Simulation summary

r2SCAN+rVV10 predicts that the point defect B_{Te} in monoclinic BiSbTe3 (space group P2/m) (an ordered alloy, on the 2n site with 1 Sb + 2 Bi neighbours at a mean 3.04 Å) has a nearest-neighbour distance dNN of B (neighbour: Te), charge -1 of 2.29 angstrom, an off-center displacement of B (charge state -1) of 0.37 angstrom, a nearest-neighbour distance dNN of B (neighbour: Te), charge -3 of 2.27 angstrom and an off-center displacement of B (charge state -3) of 0.50 angstrom.